{"formula": "hydroxylated α-quartz SiO2(0001) (9.7 geminal silanols/nm²)", "case": "etch step (*O)SiCl3 + HCl(g) + H2O(g) → *OH + H2O(g) + SiCl4(g) (HCl breaking the last Si-O back bond, with H2O as the proton's relay; once the site has reacted with 1 HCl), 1.44 nm² supercell", "xc": "rev-vdW-DF2//r²SCAN+rVV10", "remark": "not checked against measurements; a proton is already shared or passed in the adsorbed state", "E(slab with both reactants co-adsorbed) − E(slab) − ΣE(isolated molecules) [eV]": -1.10}
{"formula": "amorphous Si3N4 with 4.3 NH2 and 4.3 NH per nm²", "case": "etch step (*N)2SiF2 + HF(g) + HF(g) → (*N)SiF3 + *NH + HF(g) (HF breaking the Si-N back bond, with a second HF as the proton's relay; once the site has reacted with 1 HF), at the Si that starts bonded to F at 1.59, F at 1.60, N at 1.71 and N at 1.73 Å, whose 1.71 Å bond breaks, 1.16 nm² cell", "xc": "RPBE//r²SCAN+rVV10", "remark": "not checked against measurements; a proton is already shared or passed in the adsorbed state; one patch of a glass that a learned potential made; one site of one small amorphous model; the surface is metastable, as it has a lower form", "E(slab with both reactants co-adsorbed) − E(slab) − ΣE(isolated molecules) [eV]": -0.86}